Calculated properties

Crystal	System	Theory	Remark	Shortest bond length between an In atom of the adsorbate and an Cl atom of the surface [Å]	Shortest bond length between an C atom of the adsorbate and an Ge atom of the surface [Å]	Largest Δd(In-C) on adsorption [Å]
InMe3 adsorbed on Si0.5Ge0.5(100)-(2×1), with one Cl on each dimer atom	molecularly adsorbed at 0.82 per nm²	r²SCAN+rVV10	partly dissociated, with a bond stretched by over 18%; one random arrangement of the alloy; at best metastable, as a reacted form is lower in r2SCAN+rVV10; a bond of the surface opens	2.75	2.00	0.547